Formula & Symmetry & System & Functional & Remark & Mean inverse phonon lifetime at 1 THz from defect-induced force-constant changes alone [ns⁻¹] \\
\hline
beta-Ga2O3 & C2/m & La on Ga's site, octahedral Ga site, neutral, 1e20 defects/cm³ & PBEsol (partly with r2SCAN force constants) + T-matrix and Boltzmann transport & the same calculation in r2SCAN missed its lab check; the longest shear waves are probably too slow & 2.3 \\